Simulation summary

At the PBEsol level, Fe3B2 [P4/mbm] (at 1.5 GPa) shows a unit-cell edge length a of 5.426 angstrom, a mass per unit volume of 7.545 g cm⁻³, a mean nearest-neighbor separation of 2.027 angstrom, a minimum first-shell coordination distance d_min of Fe of 2.135 angstrom, a maximum first-shell Fe–neighbour separation r_max of 2.160 angstrom and a relative volume change of -0.569 %.
At the r2SCAN level, Mn3Si2Te6 [P-31c] (remark: not the ground state) shows a unit-cell edge length a of 7.075 angstrom, a unit-cell parameter c of 14.46 angstrom, a mass per unit volume of 5.226 g cm⁻³ and a mean nearest-neighbor separation of 2.599 angstrom. Experiment gives it a = 7.029, c = 14.255 Å.